Simulation summary

| Formula | Symmetry | Method | Result |
|---|---|---|---|
| TlMgRu2O8 | C2/m | r2SCAN | mean Bader charge (Tl) 0.92 e; mean Bader charge (Mg) 1.78 e; mean Bader charge (Ru) 2.21 e; mean Bader charge (O) -0.89 e |
| Rb2Fe(SO4)2·6H2O Tutton salt | - | r²SCAN+U | electrons per atom (filled shells, S 3p) 1.2; band centre from the valence band top (filled shells, S 3p) -7.56 eV; electrons per atom (filled shells, O 2p) 5.0; band centre from the valence band top (filled shells, O 2p) -4.95 eV |
| Y4Pt3Ag | R-3m | r2SCAN | width of hyperbolic range 0.00 eV; mean interband ε2 from 800 to 2500 nm 20 |
| ordered Ba0.25Sr0.75SnO3 | Pm | r²SCAN shifted to the HSE06 gap | refractive index at long wavelengths 1.95; electronic permittivity 3.79; refractive index at 589 nm 1.99; birefringence at long wavelengths 0.011; birefringence at 589 nm 0.011; Abbe number 30 |
| Lu5GaS9 | P-1 | r2SCAN | bulk over shear modulus 1.61; longitudinal sound speed 4.17 km/s; transverse sound speed 2.43 km/s; mean sound speed 2.69 km/s; Debye temperature 278 K; minimum lattice thermal conductivity 0.60 W/(m K) |
| NdMn6Sn6 | Immm | r2SCAN | electrons per atom (filled shells, Sn 5p) 3.0; band centre from the Fermi level (filled shells, Sn 5p) -3.19 eV |
| Au4Sn | C2/m | r2SCAN | reflectance (450 nm) 65 %; reflectance (550 nm) 75 %; reflectance (633 nm) 77 %; reflectance (650 nm) 78 % |
| KBeCrS3 | Cmcm | r2SCAN | Neel temperature 37 K; mean field temperature 101 K; Curie Weiss temperature 61 K; magnon bandwidth 31 meV; fastest magnon speed 4.2 km/s |